{"formula": "LiAg2Al", "sg": "No. 123", "xc": "r²SCAN", "frequency of the lowest Γ-point optical mode (negative values denote imaginary frequencies) [cm^-1]": 91.19}
{"formula": "NbO2 (niobium(IV) oxide)", "case": "two-dimensional (2D) nanosheet", "xc": "SevenNet-l3i5 (machine-learned potential)", "frequency of the lowest Γ-point optical mode (negative values denote imaginary frequencies) [cm^-1]": 142.3}
{"formula": "NaCl-type indium monoantimonide", "case": "+1.5% biaxial strain in the (001) plane", "xc": "GGA-PBEsol", "frequency of the lowest Γ-point optical mode (negative values denote imaginary frequencies) [cm^-1]": 89.68}
{"formula": "AlAsO4 (aluminum orthoarsenate)", "sg": "No. 82", "case": "-3% uniaxial strain along [001], other dimensions held", "lab value": "unstrained AlAsO4 (trigonal, P3121): refractive index 1.596 (at 589.6 nm)", "xc": "GGA-PBEsol", "frequency of the lowest Γ-point optical mode (negative values denote imaginary frequencies) [cm^-1]": 143.1, "⟨ε∞⟩": 2.484, "orientationally averaged refractive index in the long-wavelength limit": 1.576, "extraordinary minus ordinary refractive index": 0.003}
{"formula": "CaF2 (calcium difluoride)", "sg": "No. 225", "case": "-1.5% uniaxial strain along [110]", "xc": "PET-OMAD-S (machine-learned potential)", "frequency of the lowest Γ-point optical mode (negative values denote imaginary frequencies) [cm^-1]": 243.2}
{"formula": "SnSi7C8", "sg": "No. 6", "xc": "PET-MAD-S 1.6 (machine-learned potential)", "frequency of the lowest Γ-point optical mode (negative values denote imaginary frequencies) [cm^-1]": 125.3}
{"formula": "CdZnTe2", "sg": "No. 160", "xc": "PET-MAD-S 1.6 (machine-learned potential)", "frequency of the lowest Γ-point optical mode (negative values denote imaginary frequencies) [cm^-1]": 38.16}
{"formula": "ZrSiC2", "sg": "P63mc", "xc": "PET-OMAD-S (machine-learned potential)", "frequency of the lowest Γ-point optical mode (negative values denote imaginary frequencies) [cm^-1]": 59.88}